Computed values

* TiFe2In in No. 123, ↑↓↑↓ spin order: WC net magnetic moment 0.00 μB per atom
* WPd3Cu2 in No. 123, biaxial ε∥ = -2%, (001) plane: r2SCAN meta-GGA volume 13.7 Å³ per atom
* Na2YBiO4 in P2/m: OFR2 formation energy -2.12 eV per atom
* RhCu4Al5 in No. 12, +4.5% biaxial (010) strain at constant perpendicular cell length: r2SCAN meta-GGA mean distance to the nearest neighbour 2.539 Å, shortest distance from Cu to its first shell of neighbours 2.505 Å, longest distance from Cu to its first shell of neighbours 2.987 Å